Simulation summary

r²SCAN run on Al₂CaPt₂ in I4/mmm finished: avg. Bader charge (Ca) = 1.45 e, avg. Bader charge (Pt) = -2.70 e, avg. Bader charge (Al) = 1.97 e
r²SCAN run on LaCo4Sn6 in I-42m finished: Sn 5s orbital occupancy per atom = 1.4, occupied Sn 5s band center relative to the Fermi level = -7.85 eV, Sn 5p orbital occupancy per atom = 2.6, occupied Sn 5p band center relative to the Fermi level = -3.56 eV
r²SCAN+rVV10 run on Cs2Ce2ScS6 in C2/m finished: volume = 31 Å³ per atom
r²SCAN+rVV10 run on C₈H₈O₃ in P-1 finished: hole effective mass at 5° from the a axis = 1.3 m0, hole mass mh at 5° off the b-axis = 5.3 m0